Task: estimate the Stillinger-Weber (force field) result for a sheet of ordered W0.5Mo0.5S2 (+1% in-plane biaxial strain).
Answer: ΔE vs. the undeformed cell 2.487 meV atom⁻¹ and mean normal membrane stress (tension positive) 1.379 N/m

Task: estimate the HSE06@PBE result for zinc metasilicate (ZnSiO3) in R32, rhombohedral (uniaxial strain ε = +1.2% along [0001]).
Answer: calculated band gap 4.9 eV